Computed values

monoclinic hafnia (P2_1/c), silicon replacing hafnium neighboring nitrogen at an interstitial site (Si_{Hf}–N_{i}), charge +2, spin 1/2, about C1 symmetry, nucleus: Hf with 7 O at 2.01 to 2.31 Å, 3.18 Å from the atom with the most spin
functional: r2SCAN on HSE06 geometries
remark: the isotropic part lacks core polarization
isotropic ¹⁷⁷Hf hyperfine coupling a: 22.8 MHz
axial ¹⁷⁷Hf hyperfine coupling b (A∥ = a + 2b): 2.84 MHz

ZrO2:Nd (Pca2₁, 6.25% cation-site substitution, 1.56% of O sites vacant for charge balance), (001) film at -2% biaxial strain, one quasi-random Zr30Nd2O63 cell, uniform polarization reversal with oxygen crossing the cation planes, through Pbcm
functional: DFT (PBEsol)
remark: not checked against measurements
switching barrier: 119.2 meV per formula unit
energy of the reversed state relative to the start, with the dopants left in place: 3.3 meV per formula unit
spontaneous polarization (half the charge switched along c): 65.1 μC/cm²

gaseous SnHEt, name: ethylhydridotin
functional: G0W0@ωB97X-D3(BJ)//ωB97X-D3(BJ)
remark: not checked against measurements
binding energy of occupied level 8 (counted from the highest, with levels of like energy grouped): 20.1 eV
binding energy of occupied level 9 (counted from the highest, with levels of like energy grouped): 23.9 eV

aqueous cleavage of the Si-C bond of SiF3-CH=CH2 (a cluster model of a low-k film, as made or after a plasma) by water, 3 further explicit waters, in pure water, associative path
functional: ωB97M-V/SMD//B3LYP-D4
remark: this method missed its lab check
Gibbs energy of the product complex relative to the separated reactants (25 °C): -73.1 kJ/mol